DFT results

[transition-state theory with Eckart tunneling on ωB97M-V//ωB97X-D3(BJ)] the gas-phase protolysis Mo(CH2CHCH2)Cp(CO)2 + HN(CH3)2 → Mo(N(CH3)2)Cp(CO)2 + CH3CHCH2 (remark: this method missed its lab check on rates): log10 of the reaction probability per collision (100 °C, high-pressure limit) = -21.4, log10 of the reaction probability per collision (200 °C, high-pressure limit) = -18.2, log10 of the reaction probability per collision (300 °C, high-pressure limit) = -16.0, log10 of the reaction probability per collision (400 °C, high-pressure limit) = -14.5
[ωB97M-V without VV10//ωB97X-D3(BJ)] gaseous LaCl2(NiPr2), name: dichloro(diisopropylamido)lanthanum (remark: not checked against measurements): mean static electronic polarizability = 23.2 Å³
[HISS] monoclinic Ga2O3, vacancy–Ti complex (V_O–Ti_Ga), with the Ga site 6-coordinated by O (⟨d⟩ = 2.00 Å) and the O site 4-coordinated by Ga (⟨d⟩ = 2.01 Å), net spin moment 0 μ_B at q = +3, 1 μ_B at q = +2 (remark: one charge is never the lowest (negative U); the pair isn't bound at some charges; the host also self-traps holes; such values missed their lab check): vertical emission energy if radiative (hole capture at charge +2) = 1.92 eV, vertical photoionization energy (hole release from charge +3) = 4.32 eV
[HSE] 4H-SiC, H–As complex (H_i–As_Si), hexagonal Si site, spin moment 0 μB in charge state +2 and 1 μB in charge state +1, metastable in charge state +1 (remark: one charge is never the lowest (negative U); the pair isn't bound at some charges; such values missed their lab check): relaxation energy (charge +2, from the geometry of charge +1) = 2.61 eV
[r²SCAN] monoclinic ZrO2, Tc incorporated on the Zr sublattice (Tc_Zr), spin-polarized, total moment 0 μB at charge state +3 and 1 μB at charge state +2 (remark: such energies were too low in their lab check): vertical emission energy if radiative (electron capture at charge +3) = 3.15 eV
[PBEsol on HSE06 geometries] alpha-Al2O3 (R-3c), Mg on Al's site, charge +1, spin 1, about C1 symmetry, nucleus: O with 4 Al at 1.88 to 2.04 Å, 7.21 Å from the atom with the most spin: isotropic ¹⁷O hyperfine coupling a = -6.49 MHz, axial ¹⁷O hyperfine coupling b (A∥ = a + 2b) = -14.8 MHz, quadrupole coupling eQVzz/h of ¹⁷O = -1.25 MHz, net spin on the atom (in its Voronoi cell) = 0.185 electrons
[rev-vdW-DF2] α-cristobalite SiO2(101) with 4.9 single silanols per nm², band of the skeletal bend at B bonded to two Cl and O (one mode per cell) at the reacting site after the step O-H* + BCl3 → O-BCl2* + HCl, 1.6 nm² cell (remark: such values missed their lab check in r2SCAN+rVV10; the product may have lower forms; less sure, as it couples to atoms that were held): harmonic wavenumber = 480 cm-1
[RPBE//rev-vdW-DF2] the reaction Hf(NH3)I2* → HfI2* + NH3* on Hf/N-terminated HfN(100) (remark: this method puts whole depositions too far uphill): reaction energy (each species adsorbed separately) = -0.03 eV
[harmonic transition-state theory on r2SCAN+rVV10//rev-vdW-DF2] decomposition of surface-bound HCHO to surface-bound HCO and H on Ru(0001) with 11.8 coadsorbed F atoms per nm², A = 1.02 nm² (remark: the same calculation in rev-vdW-DF2 missed its lab check on clean surfaces' barriers; the barrier may be far too high, as the path may not begin at the reactant's lowest pose): log10 of the forward rate constant in s⁻¹ (200 °C) = 2.4, log10 of the forward rate constant in s⁻¹ (300 °C) = 4.3, log10 of the forward rate constant in s⁻¹ (400 °C) = 5.7, log10 of the backward rate constant in s⁻¹ (300 °C, per site at unit coverages) = 11.5
[r2SCAN ΔSCF] a-In–Ga–Zn–O with cation ratio In:Ga:Zn = 4:2:3, In atom (with a share of the trapped electrons; neighbours O at 2.12, 2.15 and 2.26 Å; nearest metal Zn at 2.80 Å; 1.91 Å from the defect) at an O vacancy (charge 0; the missing O was bonded to 2 In and 2 Zn; nearest metals Zn at 1.8 Å, In at 1.9 Å, Zn at 2.1 Å, In at 2.4 Å and Ga at 3.4 Å) (remark: not checked against measurements; a learned potential made the glass): core-level In 3d binding-energy shift (relative to its element's mean in the defect-free film) = -0.33 eV
[HSE] near-interface O interstitial in the m-HfO2(001)/a-SiO2 stack, 0.3 Å into the monoclinic HfO2 from interface 2, bonded to 2 O at charge +2, bonded to 2 Hf + 1 Si at charge -2 (remark: one site in one model; this method missed its lab check): isotropic O-17 hyperfine coupling of the atom with the most spin (charge state -1) = -46.0 MHz
[harmonic transition-state theory on rev-vdW-DF2] H2* → 2 H* on EtCp-precovered Rh(211) (2.2 EtCp/nm²), A = 1.78 nm² (remark: this method missed its lab check on clean surfaces' barriers; it may split as it lands; the layer rearranges into a higher form than its reference, and a lower one may exist; the search may have missed a lower arrangement of the layer): log10 of the forward rate constant in s⁻¹ (200 °C) = 11.4, log10 of the forward rate constant in s⁻¹ (300 °C) = 11.4, log10 of the forward rate constant in s⁻¹ (400 °C) = 11.4
[PBEsol on r2SCAN+rVV10 geometries] free-standing (001) slab of polar orthorhombic (Pca21) Hf0.5Zr0.5O2 with 6 cation layers, polar axis c, Hf and Zr in alternate planes, 1×2 cell, with 2 × (OH⁻ added on the positive face and H⁺ added on the negative face), doped with 1 La for Hf and 1 F for O per 53 Å² cell, dopants in the outermost cation layer at the polarization's negative face (remark: not checked against measurements; sensitive to the arrangement of H): change on doping in the vacuum-level step (polarization's positive face minus polarization's negative face) = 0.00 eV
[RPBE on r2SCAN geometries] Nb vacancy in amorphous Ni60Nb40, averaged over the different sites (remark: not checked against measurements; a learned potential made the glass; only 2 sites gave a value; sites were chosen for an easy hop of the host's atom): barrier for a neighbouring Nb atom to hop in = 0.85 eV
[DD-r2SCAN] c-In2O3, C incorporated on the O sublattice (C_O), spin-polarized, total moment 0 μB at charge state +6 and 1 μB at charge state +5 (remark: it has rearranged away from the named sites; one charge is never the lowest (negative U); an unsure charge correction; from an extrapolated curve; such values missed their lab check): relaxation energy (charge +5, from the geometry of charge +6) = 0.57 eV, Huang Rhys factor (charge +5, from the geometry of charge +6) = 22
[PBEsol on r2SCAN geometries] orthorhombic TiSi (#62), vanadium incorporated on the Si sublattice, chemical-potential range limited by precipitation of the pure elements or by vacancies forming spontaneously, without other compounds as competing phases (remark: not checked against measurements): solution energy (Ti-rich, V from bulk V) = 1.01 eV, solution energy (Si-rich, V from bulk V) = 2.72 eV